Computed values

1. substitutional N on the O site in amorphous In-Zn-O (In:Zn = 1:5), site: O, original coordination: 4 Zn (1.94, 1.94, 2.03, 2.14 Å): r2SCAN (remark: a learned potential made the glass; not checked against measurements, and a related check on crystals missed; one site in one model; in a larger cell the conduction band may take its electrons) (+1/-1) charge transition level above the VBM 0.43 eV
2. elemental silicon (Si) (Fd-3m), tensile axis ∥ [210], all other σ<sub>ij</sub> = 0: RPBE (remark: the same calculation in r2SCAN missed its lab check) ideal tensile strength σ<sub>ideal</sub> at the first Cauchy stress maximum 19.1 GPa